At the PET-OMat-S (machine-learned potential) level, chalcopyrite AGSe (uniaxial [100] strain of -1.6%) shows a strain energy of 0.644 meV atom⁻¹ and a uniaxial normal stress (compression negative) of -0.502 GPa.
At the PET-MAD-S 1.6 (machine-learned potential) level, orthorhombic Al3MgB8 in Pmmm, orthorhombic (+1.2% biaxial strain parallel to (001)) shows a strain energy of 3.208 meV atom⁻¹ and an average in-plane stress (tensile positive) of 4.917 GPa.
According to MACE-MPA-0 (machine-learned potential), orthorhombic Sn2Cu3Ag3 in Pmm2, orthorhombic (-1% biaxial strain parallel to (001)) has a strain energy of 0.898 meV atom⁻¹ and an average in-plane stress (tensile positive) of -0.837 GPa.
At the GGA-PBE level, monoclinic HfSnSiO6 in P2, monoclinic (uniaxial [010] strain of +2%) (remark: doubtful: it includes the strain energy of another functional's geometry) shows a strain energy of 0.245 meV atom⁻¹.
At the GGA-PBEsol level, trigonal GeSi2 in P3m1, trigonal (under biaxial strain of -2.4% in the (11-20) plane, other dimensions fixed) shows a strain energy of 16.77 meV atom⁻¹ and an average in-plane stress (tensile positive) of -5.646 GPa.
According to PET-OMat-S (machine-learned potential), rhombohedral Ge3Si3N8 in R3, rhombohedral (+1.5% biaxial strain parallel to (0001)) has a strain energy of 7.181 meV atom⁻¹ and an average in-plane stress (tensile positive) of 7.112 GPa.
At the PET-OMAD-S (machine-learned potential) level, orthorhombic W3TaSi3Ge in Pmm2, orthorhombic (-1.6% biaxial strain parallel to (100)) shows a strain energy of 6.487 meV atom⁻¹ and an average in-plane stress (tensile positive) of -4.491 GPa.
According to GGA-PBE, hexagonal Zn2Cs2Cl3Br3 in P-6m2, hexagonal (under biaxial strain of +2.4% in the (10-10) plane, other dimensions fixed) has a strain energy of 3.356 meV atom⁻¹ and an average in-plane stress (tensile positive) of 0.782 GPa.
According to MACE-MPA-0 (machine-learned potential), Li2TaNbO6 in C2 (-4.5% biaxial strain in the (001) plane, other dimensions held) has a strain energy of 41.15 meV atom⁻¹ and an average in-plane stress (tensile positive) of -12.73 GPa.
According to GGA-PBE, orthorhombic zinc germanium nitride (-1.5% biaxial strain parallel to (100)) has a strain energy of 6.202 meV atom⁻¹ and an average in-plane stress (tensile positive) of -5.309 GPa.
At the GFN1-xTB (tight binding) level, trigonal Al6As5Sb in P3m1, trigonal (under biaxial strain of +1% in the (0001) plane, other dimensions fixed) shows a strain energy of 2.085 meV atom⁻¹ and an average in-plane stress (tensile positive) of 1.463 GPa.
According to PET-OMat-S (machine-learned potential), hexagonal MoWN2 in P63/mmc, hexagonal (+1.5% biaxial strain parallel to (0001)) has a strain energy of 10.32 meV atom⁻¹ and an average in-plane stress (tensile positive) of 10.56 GPa.
At the PET-OMat-S (machine-learned potential) level, hexagonal Pt2Si3 in P63/mmc, hexagonal (uniaxial [1-100] strain of +2%) shows a strain energy of 1.867 meV atom⁻¹ and a uniaxial normal stress (compression negative) of 1.856 GPa.
At the MACE-MPA-0+D3(BJ) (machine-learned potential) level, InGa7Se8 in P3m1 (-4.5% biaxial strain in the (0001) plane) shows a strain energy of 38.38 meV atom⁻¹ and an average in-plane stress (tensile positive) of -6.053 GPa.
According to GGA-PBE, trigonal Sn4Ge2SeTe5 in P3m1, trigonal (-3% biaxial strain parallel to (0001)) has a strain energy of 12.53 meV atom⁻¹ and an average in-plane stress (tensile positive) of -2.175 GPa.
At the GGA-PBE level, trigonal SnSi4C5 in P3m1, trigonal (uniaxial [0001] strain of +2%) shows a strain energy of 6.397 meV atom⁻¹ and a uniaxial normal stress (compression negative) of 8.776 GPa.